We ran HSE06 on polar orthorhombic (Pca21) HfO2 with Mg on 3.12% of the cation sites, compensating vacancies on 1.56% of the O sites and uncompensated vacancies on 1.56% of the O sites (stress-free, one quasi-random Hf31MgO62 cell, single domain, axis 1 the long one and 3 along the polarization as counted from fluorite) (remark: not checked against measurements) and found that its piezoelectric strain constant d33 is -1.7 pm/V, its piezoelectric strain constant d31 is -3.5 pm/V, its piezoelectric strain constant d32 is -1.5 pm/V, its piezoelectric strain constant d15 is -3.5 pm/V, its piezoelectric strain constant d24 is 6.0 pm/V and its effective piezoelectric coefficient d33,f of a clamped film along c is -3.12 pm/V.
When cation–anion codoped Pca2₁ Hf₀.₅Zr₀.₅O₂ (Ta on 12.5% of cation sites, N on 6.25% of anion sites) (zero stress, single Hf₁₄Zr₁₄Ta₄O₆₀N₄ SQS, single domain, axis 1 ∥ long axis, axis 3 ∥ P (fluorite reference)) is calculated with r2SCAN+rVV10 (remark: not checked against measurements), the piezoelectric strain constant d33 is -1.4 pm/V, the piezoelectric strain constant d31 is -3.5 pm/V, the piezoelectric strain constant d32 is -2.3 pm/V, the piezoelectric strain constant d15 is -3.6 pm/V, the piezoelectric strain constant d24 is 7.9 pm/V and the effective piezoelectric coefficient d33,f of a clamped film along c is -3.20 pm/V.
We ran PBEsol on Ca/Ta co-substituted Pca2₁ Hf₀.₅Zr₀.₅O₂ (Ca on 3.12% of cation sites, Ta on 6.25% of cation sites) (zero stress, single Zr₁₅Hf₁₄Ta₂CaO₆₄ SQS, single domain, axis 1 ∥ long axis, axis 3 ∥ P (fluorite reference)) (remark: not checked against measurements) and found that its piezoelectric strain constant d33 is -2.1 pm/V, its piezoelectric strain constant d31 is -2.8 pm/V, its piezoelectric strain constant d32 is -2.4 pm/V, its piezoelectric strain constant d15 is -2.5 pm/V, its piezoelectric strain constant d24 is 9.1 pm/V and its effective piezoelectric coefficient d33,f of a clamped film along c is -3.78 pm/V.
When Ba/W co-substituted Pca2₁ HfO₂ (Ba on 6.25% of cation sites, W on 6.25% of cation sites) (zero stress, single Hf₂₈Ba₂W₂O₆₄ SQS, single domain, axis 1 ∥ long axis, axis 3 ∥ P (fluorite reference)) is calculated with r2SCAN+rVV10 (remark: not checked against measurements; uncertain, as one strain is very soft), the piezoelectric strain constant d33 is -3.3 pm/V, the piezoelectric strain constant d31 is -7.8 pm/V, the piezoelectric strain constant d32 is -0.5 pm/V, the piezoelectric strain constant d15 is -3.8 pm/V and the piezoelectric strain constant d24 is 7.8 pm/V.
We ran PBEsol on polar orthorhombic (Pca21) Hf0.75Zr0.25O2 with Mg on 6.25% of the cation sites and compensating vacancies on 3.12% of the O sites (stress-free, one quasi-random Hf23Zr7Mg2O62 cell, single domain, axis 1 the long one and 3 along the polarization as counted from fluorite) (remark: not checked against measurements) and found that its piezoelectric strain constant d33 is -1.1 pm/V, its piezoelectric strain constant d31 is -1.0 pm/V, its piezoelectric strain constant d32 is -2.1 pm/V, its piezoelectric strain constant d15 is -0.1 pm/V, its piezoelectric strain constant d24 is 9.2 pm/V and its effective piezoelectric coefficient d33,f of a clamped film along c is -2.13 pm/V.
When Y/Mo co-substituted Pca2₁ HfO₂ (Y on 6.25% of cation sites, Mo on 3.12% of cation sites) (zero stress, single Hf₂₉Y₂MoO₆₄ SQS, single domain, axis 1 ∥ long axis, axis 3 ∥ P (fluorite reference)) is calculated with LDA (remark: not checked against measurements), the piezoelectric strain constant d33 is -2.7 pm/V, the piezoelectric strain constant d31 is -1.9 pm/V, the piezoelectric strain constant d32 is -1.9 pm/V, the piezoelectric strain constant d15 is -1.7 pm/V, the piezoelectric strain constant d24 is 8.2 pm/V and the effective piezoelectric coefficient d33,f of a clamped film along c is -3.98 pm/V.
When wurtzite ZnO with Na on 25% of the cation sites and In on 25% of the cation sites (stress-free, one quasi-random Zn24Na12In12O48 cell, single domain) is calculated with r²SCAN (remark: the same calculation in r2SCAN+rVV10 missed its lab check; uncertain, as one strain is very soft; functionals disagree widely), the piezoelectric strain constant d33 is 178.2 pm/V.